Simulation summary

Crystal & Space group & System & Method & Remark & Result \\
\hline
bond-breaking step that turns adsorbed CH$_{3}$CHCH into adsorbed CH$_{2}$CHCH plus hydrogen adatom on Ni/Si-terminated NiSi(111) & - & - & harmonic transition-state theory on rev-vdW-DF2 & this method missed its lab check on barriers & log10 of the rate constant of the forward reaction in s⁻¹ at 200 °C -1.7; log10 of the rate constant of the forward reaction in s⁻¹ at 300 °C 0.8; log10 of the rate constant of the forward reaction in s⁻¹ at 400 °C 2.6; log10 of the backward rate constant in site⁻¹ s⁻¹ at 300 °C and unit coverages 1.2 \\
diamond cubic silicon & Fd$\bar{3}$m & interstitial vanadium, net spin 3 μB at charge +2 and 4 μB at charge +1 & HSE06 hybrid DFT & this level is far from its measurements; such values missed their lab check & photoluminescence linewidth at 0 K for recombination of a conduction-band electron with the defect in charge state +2 0.05 eV; emission FWHM at 0 K for hole capture in charge state +1 0.05 eV \\
α-cristobalite SiO2(101) with 4.9 single silanols per nm² & - & N atom (in C16H41N4Nb; bonded to 2 C and Nb) of reacted Nb(NtBu)(NEt2)3 (turned into C16H41N4Nb (with H2 from the slab, on O)), coverage 0.61 per nm² & HSE06 ΔSCF on r2SCAN+rVV10 geometries & its lab check passed, but had no case like this; other products may be lower & N 1s binding energy (referenced to the vacuum level of the adsorbate-free surface, calibrated to one measured line) 403.88 eV \\
amorphous In-Zn oxide (In:Zn = 1:1) & - & In atom (bonded to 6 O at 2.10 to 2.36 Å), defect-free, quenched sample 1 & r2SCAN meta-GGA & such values missed their lab check, which had only other elements; a learned potential made the glass; the sign means little, as η is near 1 & C_Q(¹¹⁵In) 157 MHz; quadrupolar asymmetry parameter η$_{Q}$ 0.95 \\
anatase TiO2 & I41/amd & Al on Ti's site, charge +1, spin 1, about Cs symmetry, nucleus: O with 3 Ti at 1.91 to 2.02 Å, 2.71 Å from the atom with the most spin, mean of 2 alike & PBEsol on HSE06 geometries & a lower, rearranged state exists & ¹⁷O isotropic hyperfine coupling constant -4.17 MHz; ¹⁷O dipolar hyperfine coupling T (A∥ = a$_{iso}$ + 2T) -6.02 MHz; C$_{Q}$(¹⁷O) 1.15 MHz; atomic spin population (Voronoi partitioning) 0.086 electrons \\
Al3Sc & Pm-3m & Sc vacancy & DFT (PBEsol) & the same calculation in r2SCAN missed its lab check on diffusion in compounds; a lower path may exist & activation energy for migration 3.52 eV; activation enthalpy of diffusion, ΔH$_{f}$ + ΔH$_{m}$, at stoichiometry and 300 °C 4.82 eV \\
gaseous RhCl(PF3)2 & - & 10 Pa in 100 Pa of N2 & ωB97M(2)//PBE0-D3(BJ) & not checked against measurements & common logarithm of the equilibrium monomer content at 100 °C, as a fraction of formula units -10.6; common logarithm of the equilibrium monomer content at 200 °C, as a fraction of formula units -6.9; common logarithm of the equilibrium monomer content at 300 °C, as a fraction of formula units -4.4; common logarithm of the equilibrium monomer content at 400 °C, as a fraction of formula units -2.7 \\
gaseous Ir(Me-amd)(cod) & - & name: (1,5-cyclooctadiene)(N,N'-dimethylacetamidinato)iridium & ωB97M-V//ωB97X-D3(BJ) & not checked against measurements; more diffuse functions might bind the anion more; the ion is at best metastable; a dipole-bound anion wouldn't show in this basis & adiabatic EA -0.42 eV \\
wurtzite gallium nitride & P6$_{3}$mc & nitrogen-site fluorine neighboring nitrogen-site phosphorus, charge +2, atom: Ga with 2 N at 1.87 Å, 1 P at 2.18 Å and 1 F at 2.24 Å, 2.2 Å from the defect & r2SCAN meta-GGA & - & ground-state Bader charge of Ga 1.41 e; Bader charge difference Δq of Ga (defective minus pristine crystal) -0.20 e \\
one Bi atom on freestanding graphene containing a 55-77 Stone-Wales defect & - & - & HSE06+rVV10 on r2SCAN+rVV10 geometries & not checked against measurements & out-of-plane migration barrier through the layer from the landing site 8.83 eV \\
underdense amorphous InGaZnO$_{4}$ of density 5.53 g/cm³ & - & Zn atom (bonded to 4 O; 3.54 Å from the defect) at interstitial H (charge +1; as a hydroxyl; nearest metals Zn at 2.6 Å, In at 2.7 Å, In at 2.8 Å, Ga at 3.2 Å and Ga at 3.2 Å) & LAK on r2SCAN geometries & such values missed their lab check; a learned potential made the glass; includes a lasting rearrangement of the glass & ⁶⁷Zn quadrupolar coupling constant C_Q 21.3 MHz \\
diamond-cubic germanium & Fd$\bar{3}$m & lithium substitutional, charge -3, Li relaxed off the site, like an interstitial beside a vacancy & DFT (PBEsol) & rough, as its electronic state depends on the k-points & distance r(Li–Ge) to the 3 nearest Ge atoms adjacent to Li or to its site before relaxation 2.54 Å; Li–Ge distance (4th to 6th nearest Ge among the neighbors of Li and of its initial site) 2.61 Å; Li–Ge distance (7th to 8th nearest Ge among the neighbors of Li and of its initial site) 2.98 Å; d(Li–Ge) for the 9th closest Ge atom among the neighbours of Li and of its initial site 4.00 Å; Li–Ge distance (10th to 12th nearest Ge among the neighbors of Li and of its initial site) 5.79 Å \\